Computed values

Compound & Space group & measured & Method & Result \\
\hline
hexagonal La$_3$Co$_{11}$Si$_4$ & #189 & - & DFT (PBE) & volume 15 Å³/atom \\
monoclinic CsClO$_4$·H$_2$O & #5 & - & r2SCAN+rVV10 & volume 14 Å³/atom \\
orthorhombic LaScS$_3$ & #62 & - & HSE06 hybrid DFT & calculated least direct gap 2.79 eV \\
Ta5Ni2Ge3 & C2/m & - & r2SCAN meta-GGA & volume 15 Å³/atom \\
Zr3Te2S2Br4 & P2/m & - & HSE06 with spin-orbit coupling & band gap with spin-orbit coupling in HSE06 0.38 eV; spin splitting at the valence edge in HSE06 0.000 meV; Rashba coefficient of the valence edge in HSE06 0.00 eV Å; spin splitting at the conduction edge in HSE06 0.000 meV; Rashba coefficient of the conduction edge in HSE06 0.00 eV Å; valley splitting of the valence edge in HSE06 0.000 meV \\
tetragonal bismuth orthoarsenate & #141 & BiAsO4 (phase not stated): formation enthalpy -795.21 kJ/mol, or -1.3736 eV/atom (298.15 K) & r2SCAN meta-GGA & energy of formation -1.4 eV/atom \\
trigonal BiInTe$_3$ & #156 & - & rev-vdW-DF2 & volume 37 Å³/atom \\
Hg3O2I & C2/m & - & HSE06 hybrid DFT & calculated least direct gap 1.80 eV \\
tetragonal Ca$_2$FeAlAsO$_3$ & #129 & - & r2SCAN meta-GGA & volume 13 Å³/atom \\
tetragonal RbCu$_2$S$_2$ & #87 & - & r2SCAN meta-GGA & net moment 0.0 μB/atom \\
tetragonal Rb$_2$MgCrF$_6$ & #127 & - & r2SCAN+U & density 4.21 g/cm³; energy above competing phases 33 meV/atom \\
monoclinic B$_{36}$O$_5$ & #8 & - & r2SCAN meta-GGA & net moment 0.0 μB/atom \\